DFT results

formula  system  functional  remark  log10 of the backward rate constant in s⁻¹ (300 °C, per site at unit coverages)
SiClI2(ads) → SiClI(ads) + I(ads) on tetragonal MoSi2(110) (Mo/Si termination)  -  harmonic transition-state theory on r²SCAN+rVV10//rev-vdW-DF2  the same calculation in rev-vdW-DF2 missed its lab check on barriers; further bonds break past the saddle  10.9
the reaction N2* → 2 N* on Si-terminated CoSi2(111) precovered with 16.1 Si per nm²  1.12 nm² cell  harmonic transition-state theory on optB88-vdW//rev-vdW-DF2  the same calculation in rev-vdW-DF2 missed its lab check on clean surfaces' barriers; the surface itself rearranges; the products may have a lower form, or attract  1.9
surface reaction H2(ad) → 2 H(ad) on Mo(110) with coadsorbed PF3 (3.6 nm⁻²)  lateral cell area: 1.12 nm²  harmonic transition-state theory on rev-vdW-DF2  this method missed its lab check on clean surfaces' barriers  4.9
NH2 dissociation to NH + H on Ru(10-15) with 8.9 preadsorbed NH per nm²  lateral cell area: 1.35 nm²  harmonic transition-state theory on RPBE//rev-vdW-DF2  the layer rearranges into a higher form than its reference, and a lower one may exist  9.1
surface dissociation of OH* to H* + O* on Rh(111) precovered by oxygen (9.9 atoms nm⁻²)  lateral cell area: 1.01 nm²  harmonic transition-state theory on optB88-vdW//rev-vdW-DF2  the same calculation in rev-vdW-DF2 missed its lab check on clean surfaces' barriers; the layer rearranges into a higher form than its reference, and a lower one may exist; the search may have missed a lower arrangement of the layer  6.8